amorphous InGaZnO4, O atom (neighbours Zn at 2.02 Å (which has 3 O), Zn at 2.03 Å (4 O), In at 2.16 Å (6 O), In at 2.17 Å (6 O); 2.52 Å from the defect) at an O vacancy (charge 0; the missing O was bonded to 1 Ga and 2 Zn; nearest metals Ga at 1.5 Å, Zn at 1.5 Å, Zn at 2.2 Å, Ga at 3.2 Å and Ga at 3.6 Å), 1 eV broadening, energy scale calibrated to ZnO's measured peak by r2SCAN with half a core hole (remark: such values missed their lab check; a learned potential made the glass) -> O K-edge absorption threshold (taken at a cross-section of 0.25 Mb) 531.44 eV, E_centroid (O K-edge XAS, 528–548 eV) 538.66 eV, energy of the 1st of 4 peaks in the oxygen K-edge X-ray absorption spectrum 533.1 eV, E_peak (O K-edge XAS, 2nd of 4 peaks) 534.8 eV, energy of the 3rd of 4 peaks in the O K-edge XAS spectrum 538.6 eV, energy position of peak 4 of 4 in the O K-edge X-ray absorption near-edge structure 547.3 eV